Computed values

In the lab, SrHfO3 (monoclinic) shows a formation enthalpy of -1827 kJ/mol. DFT (PBEsol) predicts that strontium hafnium oxide (SrHfO₃) in Cmcm has a formation enthalpy of -3.51 eV atom⁻¹.
DFT-LDA predicts that ordered Hg₃P₀.₅As₁.₅ in R-3m has a density of states at the Fermi level of 0.497 states/eV per atom.
DFT-LDA predicts that MnFePd3Ni3 in P4mm (-1.5% biaxial strain in the (001) plane) has a net spin moment of 1.13 μB/atom.
SevenNet-0 (machine-learned potential) predicts that FeMnF₄ in Cmmm (remark: without LO-TO splitting) has a highest Γ-point phonon frequency of 417 cm-1.